We ran r2SCAN+rVV10 on the reaction PH2C(CH3)3(g) → PH2* + C(CH3)3* (dissociative adsorption) at two bonded surface atoms (bare Ge and bare Ge) on H/Ge(110) surface, H-covered everywhere but the reaction site (1.36 nm² cell) and found that its P-Ge internuclear distance across the new bond in the optimized product structure is 2.36 Å and its C-Ge internuclear distance across the new bond in the optimized product structure is 2.04 Å.